## pyrochlore Mn<sub>2</sub>In<sub>2</sub>O<sub>7</sub> (110), a half layer of MnIn termination above 2 O, from the bulk band edges
hybrid DFT (HSE06) results
electron affinity: 4.19 eV

## monoclinic TiGe<sub>2</sub>O<sub>6</sub> (100) in C2/c, a half layer of O termination above Ge, a half layer of O and O, from the bulk band edges
hybrid DFT (HSE06) results
electron affinity: 4.09 eV